Calculated properties

diamond cubic Si, Hf substitutional, charge q = 0, with off-site relaxation of Hf by r²SCAN → distance from Hf to Si (the 3 nearest Si among the neighbors of Hf and of its starting site) 2.53 Å, stretching force constant between Hf and Si (the 3 nearest Si among the neighbors of Hf and of its starting site) 10.2 eV/Å², distance from Hf to Si (the 4th nearest Si among the neighbors of Hf and of its starting site) 2.79 Å, stretching force constant between Hf and Si (the 4th nearest Si among the neighbors of Hf and of its starting site) 4.4 eV/Å²
zinc-blende GeSi (F-43m, no. 216), Hf replacing Ge, ordered approximant, charge state 0, Hf in its relaxed off-site position by r²SCAN → distance from Hf to Si (the 3 nearest Si among the neighbors of Hf and of its starting site) 2.53 Å, stretching force constant between Hf and Si (the 3 nearest Si among the neighbors of Hf and of its starting site) 10.2 eV/Å², distance from Hf to Si (the 4th nearest Si among the neighbors of Hf and of its starting site) 2.78 Å, stretching force constant between Hf and Si (the 4th nearest Si among the neighbors of Hf and of its starting site) 4.4 eV/Å²